DFT results

| Formula | Space group | Case | Functional | Remark | Result |
|---|---|---|---|---|---|
| tetragonal SnHf8 (101) surface | I4/mmm | 7.8-Å-thick slab | r²SCAN | - | density of states within about 0.2 eV of the Fermi level 1.235 states/eV per atom |
| Fe2Co3 | R-3m | (0001) surface, 4.0 Å film | HSE06 | - | density of states within about 0.2 eV of the Fermi level 0.344 states/eV per atom; spin polarisation near the Fermi level -31.04 %; largest spin moment on one atom 3.216 μB |
| rhombohedral SnPd2Ti2 (10-11) surface | R-3m | 7.4-Å-thick slab | HSE06 | - | density of states within about 0.2 eV of the Fermi level 0.312 states/eV per atom; spin polarisation near the Fermi level 2.74 %; largest spin moment on one atom 1.466 μB |
| Au3AgCu2 | P4/mmm | (110) surface, 8.0 Å film | GGA-PBEsol | doubtful | density of states within about 0.2 eV of the Fermi level 0.366 states/eV per atom |
| Y3Ni2CuAl3 | P-62m | - | vdW-DF3-opt2 | - | density of states within about 0.2 eV of the Fermi level 0.661 states/eV per atom |
| TiTa2NbC4 | I-4m2 | (100) surface, 11.0 Å film | GGA-PBEsol | - | density of states within about 0.2 eV of the Fermi level 0.420 states/eV per atom |
| monoclinic Nb7Ta2 (010) surface | C2/m | 4.6-Å-thick slab | GGA-PBEsol | doubtful | density of states within about 0.2 eV of the Fermi level 1.327 states/eV per atom |
| Au2SiTe4 | - | film with its surfaces parallel to the (101) planes, thickness ≈ 10 Å, indices referred to the ordered cell, Se substituted for the outermost Te | MVS | - | density of states within about 0.2 eV of the Fermi level 0.538 states/eV per atom |